Within HSE06, calcium replacing barium (CaBa) (site 3 of 3) in Ba4Ta2O9 (space group P63/m) (sublattice concentration 1/8) is found to have a ΔE_sub of -0.17 eV.
Within r2SCAN+SOC, Se substituting for Te (next to 3 Ag and 3 Sb) in Ag4GeSb3Te8 (space group R-3m) (1 in 16) (remark: doubtful: it includes the strain energy of another functional's geometry) is found to have a ΔE_sub of -0.19 eV.
Vanadium replacing niobium in NbSi (space group P213) (sublattice concentration 1/16) was studied in WC (remark: doubtful: it includes the strain energy of another functional's geometry), where its ΔE_sub equals 0.23 eV.
Aluminum replacing zinc (AlZn) (9-fold site) in Pt2Zn3Sn2 (space group P63/mmc) (sublattice concentration 1/18) was studied in PBEsol, where its ΔE_sub equals -0.60 eV.
Al substituting for Zn (site 1 of 2) in Sr2Zn2As3 (space group C2/m) (1 in 12) was studied in PET-OMat-S+D3(BJ) (machine-learned potential), where its ΔE_sub equals -0.19 eV.
Within PET-OMAD-S (machine-learned potential), Cl substituting for I (3-fold site) in Rb2NbBr2I4 (space group C2/m) (1 in 16) is found to have a ΔE_sub of -0.81 eV.
Si substituting for P (next to 4 Al) in GaAlPSb (space group P-4m2) (1 in 8) was studied in WC (remark: doubtful: it includes the strain energy of another functional's geometry), where its ΔE_sub equals 1.72 eV.
Cd substituting for Mg in MgPt3 (space group Cmmm) (1 in 8) was studied in PBEsol, where its ΔE_sub equals 1.23 eV.
Cobalt replacing iron (CoFe) in Ba3NbFe2O9 (space group P-3m1) (sublattice concentration 1/4) was studied in r²SCAN, where its ΔE_sub equals 1.39 eV.
Within PBEsol+D3(BJ), antimony replacing germanium (SbGe) in cubic antiperovskite Ca3GeO (space group Pm-3m) (sublattice concentration 1/8) (remark: doubtful: it includes the strain energy of another functional's geometry) is found to have a ΔE_sub of -0.76 eV.
S substituting for Se (3-fold site) in Pt4CuSe8 (space group R-3m) (1 in 16) was studied in HSE06, where its ΔE_sub equals 0.11 eV.
Within r2SCAN+SOC, Bi substituting for Pd (site 3 of 4) in Pd20Te7 (space group R-3) (1 in 20) (remark: doubtful: it includes the strain energy of another functional's geometry) is found to have a ΔE_sub of 1.00 eV.
Within SevenNet-0 (machine-learned potential), germanium replacing selenium (GeSe) (site 4 of 4) in NbSe2 (space group P-6m2) (sublattice concentration 1/24) (remark: doubtful: it includes the strain energy of another functional's geometry) is found to have a ΔE_sub of 1.71 eV.
Within r²SCAN, platinum replacing germanium (PtGe) in A15 Nb3Ge (sublattice concentration 1/8) is found to have a ΔE_sub of -0.62 eV.
Titanium replacing zirconium (TiZr) (next to 5 Rh and 3 Ru) in Zr3RuRh2 (space group P-3m1) (sublattice concentration 1/18) was studied in r²SCAN, where its ΔE_sub equals 0.19 eV.
Sodium replacing zinc (NaZn) in zinc blende ZnTe (sublattice concentration 1/16) was studied in PBEsol, where its ΔE_sub equals 0.50 eV.
Within OFR2, tellurium replacing selenium (TeSe) in Ni3Bi2Se2 (space group I213) (sublattice concentration 1/8) (remark: doubtful: it includes the strain energy of another functional's geometry) is found to have a ΔE_sub of 0.60 eV.
Gallium replacing silicon (GaSi) in Cu2SiSe3 (space group Cmc21) (sublattice concentration 1/6) was studied in SevenNet-0 (machine-learned potential), where its ΔE_sub equals -0.63 eV.
Tin replacing magnesium (SnMg) in MgZrRuRh (space group P4mm) (sublattice concentration 1/8) was studied in PBEsol, where its ΔE_sub equals -1.08 eV.
Selenium replacing phosphorus (SeP) (site 1 of 2) in Ga3PAsSb (space group P3m1) (sublattice concentration 1/8) was studied in PET-OMat-S (machine-learned potential), where its ΔE_sub equals -0.07 eV.
Within PBEsol, calcium replacing magnesium (CaMg) in wolframite-type MgMoO4 (space group P2/c) (sublattice concentration 1/4) is found to have a ΔE_sub of -0.72 eV.
Rhodium replacing indium (RhIn) in chalcopyrite AgInS2 (sublattice concentration 1/8) was studied in LDA (remark: doubtful: it includes the strain energy of another functional's geometry), where its ΔE_sub equals 2.19 eV.
Within HSE06, bismuth replacing tungsten (BiW) (site 1 of 3) in Ta3W3Mo (space group Cm) (sublattice concentration 1/12) is found to have a ΔE_sub of 2.83 eV.
Within PBEsol, copper replacing aluminum (CuAl) in Ta2AlC MAX phase (space group P63/mmc) (sublattice concentration 1/8) is found to have a ΔE_sub of 1.14 eV.